With r2SCAN shifted to the HSE06 gap, we obtain for CuCd(SeO3)2 [P21/c] a refractive index at 589 nm (along b) of 1.84, a refractive index at 589 nm (at 20° from a) of 1.90 and a refractive index at 589 nm (at 17° from c) of 1.94.

Calculations on C7H13Cl3HgN2 [Cc] with r2SCAN+rVV10 shifted to the HSE06 gap yield a refractive index at 589 nm (at 31° from c) of 1.65, a refractive index at 589 nm (at 12° from a) of 1.75 and a refractive index at 589 nm (along b) of 1.79.

With r2SCAN shifted to the HSE06 gap + spin-orbit coupling, we obtain for K2CaI2Cl2 [I4/mmm] a refractive index at 589 nm (across c) of 1.76 and a refractive index at 589 nm (along c) of 1.80.

Calculations on Ba4MgSi2N6 [Fddd] with r2SCAN shifted to the HSE06 gap yield a refractive index at 589 nm (along a) of 2.41, a refractive index at 589 nm (along b) of 2.36 and a refractive index at 589 nm (along c) of 2.45.

Calculations on Sr4Ga2O7 [P21/c] with r2SCAN shifted to the HSE06 gap yield a refractive index at 589 nm (at 33° from a) of 1.82, a refractive index at 589 nm (at 41° from c) of 1.82 and a refractive index at 589 nm (along b) of 1.83.

With r2SCAN shifted to the HSE06 gap, we obtain for LiTlPbF4 [P21/m] a refractive index at 589 nm (at 21° from a) of 1.79, a refractive index at 589 nm (at 37° from c) of 1.82 and a refractive index at 589 nm (along b) of 1.84.

Calculations on Mg2IrH7 [R-3m] with r2SCAN shifted to the HSE06 gap yield a refractive index at 589 nm (across c) of 1.99 and a refractive index at 589 nm (along c) of 1.86.

With r2SCAN+U shifted to the HSE06 gap, we obtain for RaMnO2 [P3121] a refractive index at 589 nm (across c) of 2.09 and a refractive index at 589 nm (along c) of 2.13.

With r2SCAN+rVV10 shifted to the HSE06 gap, we obtain for ReBrCl3 [C2/m] a refractive index at 589 nm (perpendicular to the bc plane) of 2.34, a refractive index at 589 nm (along c) of 2.70 and a refractive index at 589 nm (along b) of 3.00.

Calculations on Y2O2(SO4) [C2/c] with r2SCAN shifted to the HSE06 gap yield a refractive index at 589 nm (perpendicular to the bc plane) of 1.83, a refractive index at 589 nm (along c) of 1.88 and a refractive index at 589 nm (along b) of 1.88.

With r2SCAN shifted to the HSE06 gap, we obtain for CuRhS2 [R3m] a refractive index at 589 nm (across c) of 5.33 and a refractive index at 589 nm (along c) of 4.89.

With r2SCAN shifted to the HSE06 gap, we obtain for Ca2ZnHfS5 [Cmc21] a refractive index at 589 nm (along a) of 2.71, a refractive index at 589 nm (along b) of 2.62 and a refractive index at 589 nm (along c) of 2.57.

With r2SCAN+rVV10 shifted to the HSE06 gap, we obtain for AgHg2Br5 [Cm] a refractive index at 589 nm (along b) of 2.20, a refractive index at 589 nm (nearly perpendicular to the bc plane) of 2.41 and a refractive index at 589 nm (at 6° from c) of 2.64.

Calculations on C5H11F3N2 [P-1] with r2SCAN+rVV10 shifted to the HSE06 gap yield a refractive index at 589 nm (at 22° from a) of 1.47, a refractive index at 589 nm (at 42° from c) of 1.61 and a refractive index at 589 nm (at 48° from c) of 1.66.

Calculations on Tl6SnCl8 [R-3] with r2SCAN+rVV10 shifted to the HSE06 gap yield a refractive index at 589 nm (across c) of 2.22 and a refractive index at 589 nm (along c) of 2.24.

With r2SCAN+rVV10 shifted to the HSE06 gap, we obtain for C18H20B2F6MnN12Sb [P-1] a refractive index at 589 nm (at 39° from b) of 1.63, a refractive index at 589 nm (at 29° from a) of 1.64 and a refractive index at 589 nm (at 30° from c) of 1.76.

With r2SCAN+U shifted to the HSE06 gap, we obtain for MgGe4V2O12 [P1] a refractive index at 589 nm (at 15° from a) of 1.83, a refractive index at 589 nm (at 21° from c) of 1.85 and a refractive index at 589 nm (at 16° from b) of 1.87.

With r2SCAN+rVV10 shifted to the HSE06 gap, we obtain for Rb3Sc3HfSe8 [R-3m] a refractive index at 589 nm (across c) of 2.84 and a refractive index at 589 nm (along c) of 2.45.

With r2SCAN+rVV10 shifted to the HSE06 gap, we obtain for C7H10O5 [P1] a refractive index at 589 nm (at 17° from b) of 1.55, a refractive index at 589 nm (at 55° from c) of 1.60 and a refractive index at 589 nm (at 33° from a) of 1.62.

With r2SCAN shifted to the HSE06 gap, we obtain for CuMg2GaS4 [I-42m] a refractive index at 589 nm (across c) of 2.35 and a refractive index at 589 nm (along c) of 2.27.

With r2SCAN shifted to the HSE06 gap, we obtain for BaBi(PO4)2 [P-3] a refractive index at 589 nm (across c) of 2.62 and a refractive index at 589 nm (along c) of 2.96.

With r2SCAN shifted to the HSE06 gap, we obtain for MgHfMoO6 [P42nm] a refractive index at 589 nm (across c) of 2.42 and a refractive index at 589 nm (along c) of 2.49.

With r2SCAN+rVV10 shifted to the HSE06 gap, we obtain for Ba7Sb4O [C2/m] a refractive index at 589 nm (at 22° from a) of 3.14, a refractive index at 589 nm (along b) of 3.20 and a refractive index at 589 nm (at 60° from c) of 3.38.

With r2SCAN+rVV10 shifted to the HSE06 gap, we obtain for C6H6N4O2 [P-1] a refractive index at 589 nm (at 42° from c) of 1.59, a refractive index at 589 nm (at 40° from a) of 1.90 and a refractive index at 589 nm (at 53° from b) of 1.96.

With r2SCAN+rVV10 shifted to the HSE06 gap, we obtain for C10H9NO4 [P-1] a refractive index at 589 nm (at 17° from a) of 1.57, a refractive index at 589 nm (at 41° from c) of 1.92 and a refractive index at 589 nm (at 49° from b) of 2.41.

Calculations on KCeCdBr6 [P-31c] with r2SCAN+U shifted to the HSE06 gap yield a refractive index at 589 nm (across c) of 1.73 and a refractive index at 589 nm (along c) of 1.70.

With r2SCAN shifted to the HSE06 gap, we obtain for Cs3LaSb2O6 [P-3m1] a refractive index at 589 nm (across c) of 1.96 and a refractive index at 589 nm (along c) of 1.88.

With r2SCAN+U shifted to the HSE06 gap, we obtain for TaV2O6 [Amm2] a refractive index at 589 nm (along a) of 2.18, a refractive index at 589 nm (along b) of 2.29 and a refractive index at 589 nm (along c) of 2.88.

Calculations on B2AsP [P-4m2] with r2SCAN shifted to the HSE06 gap yield a refractive index at 589 nm (across c) of 3.07 and a refractive index at 589 nm (along c) of 3.08.

Calculations on BaTm2NiO5 [Pnma] with r2SCAN+U shifted to the HSE06 gap yield a refractive index at 589 nm (along a) of 2.06, a refractive index at 589 nm (along b) of 2.03 and a refractive index at 589 nm (along c) of 2.05.

With r2SCAN shifted to the HSE06 gap, we obtain for Gd2Cu2O2TeSe [P4mm] a refractive index at 589 nm (across c) of 3.10 and a refractive index at 589 nm (along c) of 2.96.

Calculations on SrPb2HgF8 [Pmmm] with r2SCAN shifted to the HSE06 gap yield a refractive index at 589 nm (along a) of 1.75, a refractive index at 589 nm (along b) of 1.76 and a refractive index at 589 nm (along c) of 1.75.